r2SCAN meta-GGA gives Ac2CuGa3(10-11) surface (space group P6/mmm, #191) a workfunction of 3.0 eV.
r2SCAN meta-GGA gives Hf6C2N5(0001) surface (space group P-3m1, #164) a workfunction of 7.3 eV.
r2SCAN meta-GGA gives the (02-21) surface of Hf8N (space group P-3m1) a workfunction of 3.9 eV.
r2SCAN meta-GGA predicts that AlB2-type yttrium diboride(21-31) surface (space group P6/mmm, #191) has a workfunction of 2.9 eV.
DFT (PBEsol) gives the (101) surface of Sc3Ti3N5 (space group C2/m) a workfunction of 3.0 eV.
r2SCAN meta-GGA predicts that the (001) surface of Tm3Pd3Ga8 (space group Immm) has a workfunction of 4.0 eV.
r2SCAN meta-GGA predicts that the (01-13) surface of Gd2C (space group P-3m1) has a workfunction of 2.8 eV.
r2SCAN meta-GGA gives V6TcRh(1 1 2) surface (space group I4/mmm, #139) a workfunction of 4.0 eV.
r2SCAN meta-GGA gives TaV3Ru6(1 0 0) surface (space group P2_1/m, #11) a workfunction of 4.0 eV.
r2SCAN meta-GGA gives the (100) surface of TaNi5PdTe2 (space group C2/m) (no spin) a workfunction of 4.1 eV.
r2SCAN meta-GGA predicts that the (001) surface of Os2Ga5Si (space group Fmmm) has a workfunction of 3.9 eV.
r2SCAN meta-GGA gives Hf5As4(3 1 0) surface (space group I4/m, #87) a workfunction of 3.8 eV.
r2SCAN meta-GGA gives BaNiAs2(1 1 1) surface (space group Cmcm, #63) (without spin polarization) a workfunction of 3.6 eV.
r2SCAN meta-GGA predicts that the (110) surface of LiSn4S8 (space group F-43m) has a workfunction of 6.3 eV.
r2SCAN meta-GGA predicts that Hf4Tl3C2(0001) surface (space group P-6m2, #187) has a workfunction of 4.3 eV.
r2SCAN meta-GGA predicts that cubic Laves phase CuBe2(2 1 0) surface has a workfunction of 4.6 eV.
r2SCAN meta-GGA gives LaNiSnH2(10-12) surface (space group P6_3/mmc, #194) (without spin polarization) a workfunction of 3.7 eV.
r2SCAN+rVV10 predicts that the (112) surface of Sr3PtBO2N (space group P4/nmm) has a workfunction of 2.3 eV.
r2SCAN meta-GGA predicts that the (110) surface of HfIrAs (space group Pnma) has a workfunction of 4.5 eV.
r2SCAN meta-GGA predicts that the (1 1 0) face of dichromium carbide (Cr2C) (space group Pnnm, #58) has a workfunction of 4.2 eV.
r2SCAN meta-GGA predicts that SrZnSi(10-13) surface (space group P6_3/mmc, #194) has a workfunction of 2.9 eV.
r2SCAN meta-GGA predicts that the (112) surface of TiFeNi4Al2 (space group P4/mmm) has a workfunction of 4.5 eV.
r2SCAN meta-GGA predicts that MnNi2CdSb2(1 0 3) surface (space group I-42d, #122) has a workfunction of 4.4 eV.
r2SCAN meta-GGA predicts that ThPtSi(1 1 0) surface (space group I4_1md, #109) has a workfunction of 3.7 eV.
r2SCAN meta-GGA predicts that the (21-31) surface of Zr2W3Os (space group R-3m) has a workfunction of 3.7 eV.
r2SCAN meta-GGA gives Sc5GaS4(3 1 0) surface (space group I4/m, #87) a workfunction of 3.3 eV.
r2SCAN meta-GGA gives YThSi2(0 0 1) surface (space group P2_1/m, #11) a workfunction of 3.2 eV.
r2SCAN meta-GGA predicts that SmRh2Ge2(1 0 3) surface (space group P4/nmm, #129) has a workfunction of 4.2 eV.
DFT (PBEsol) gives Ti2TaO2N(1 2 0) surface (space group Amm2, #38) a workfunction of 3.7 eV.
r2SCAN meta-GGA predicts that CaGa3Si(1 0 0) surface (space group I4mm, #107) has a workfunction of 3.9 eV.
r2SCAN meta-GGA gives NaLu6Pt7(14-50) surface (space group R-3, #148) a workfunction of 3.5 eV.
r2SCAN meta-GGA gives Cr2Si(1 0 1) surface (space group I4/mcm, #140) a workfunction of 4.1 eV.